HSE06 gives CoNi2Al [R-3m] (on the lattice of CoNi2Cu) a DOS near EF (about ±0.2 eV) of 0.527 states/eV per atom, an electron spin polarization in an energy window around EF of -54.54 % and a highest spin magnetic moment among all atomic sites of 2.201 μB.